Calculated properties

1. KCrS2 (R-3m), start: HSE06: derived from spin-polarised G0W0@HSE06 widening of HSE06's gap by G0W0 0.84 eV